Calculated properties

## Pca2_1 ZrO₂ (001) slab in vacuum (6 cation layers), polar direction c, N-for-O substitution on the positive side and F-for-O on the negative side, each at 1 per 27 Å²
r2SCAN+rVV10 results
remark: not checked against measurements
change from the bulk in the spacing between cation layers 1 and 2 (counted from the polarization's positive face): -13.0 %
change from the bulk in the spacing between cation layers 2 and 3 (counted from the polarization's positive face): 1.6 %
change from the bulk in the spacing between cation layers 3 and 4 (counted from the polarization's positive face): -0.8 %
change from the bulk in the spacing between cation layers 4 and 5 (counted from the polarization's positive face): 0.5 %
change from the bulk in the spacing between cation layers 5 and 6 (counted from the polarization's positive face): -1.0 %

## vacuum-separated HfO₂ (100) slab containing 6 cation layers and constructed from the monoclinic structure (space group P21/c), adsorbate density 2 NH₃/27 Å² on each face
r2SCAN+rVV10 results
remark: not checked against measurements
change from the bulk in the spacing between cation layers 1 and 2 (counted from the surface, mean of both faces): -1.4 %
change from the bulk in the spacing between cation layers 2 and 3 (counted from the surface, mean of both faces): 0.1 %
change from the bulk in the spacing between cation layers 3 and 4 (counted from the surface, mean of both faces): -0.2 %

## Pca2_1 Hf₀.₅Zr₀.₅O₂ (011) slab in vacuum (8 cation layers), polar c axis, alternating Hf and Zr planes, 1×2 supercell, 1 OH⁻ adsorbed on the positive surface and 1 H⁺ on the negative surface per 75 Å² cell
r2SCAN+rVV10 results
remark: not checked against measurements
change from the bulk in the spacing between cation layers 1 and 2 (counted from the polarization's positive face): -26.8 %
change from the bulk in the spacing between cation layers 2 and 3 (counted from the polarization's positive face): 18.0 %
change from the bulk in the spacing between cation layers 3 and 4 (counted from the polarization's positive face): -7.4 %
change from the bulk in the spacing between cation layers 4 and 5 (counted from the polarization's positive face): 5.4 %
change from the bulk in the spacing between cation layers 5 and 6 (counted from the polarization's positive face): -3.2 %
change from the bulk in the spacing between cation layers 6 and 7 (counted from the polarization's positive face): 9.3 %